Computed values

[DFT-PBE] BaSr2Ca3Hg4 (Pm) (remark: doubtful: it includes the strain energy of another functional's geometry): mixing energy relative to Sr3Ca3Hg4 and Ba3Ca3Hg4 in the Amm2 structure = 1.990 meV/atom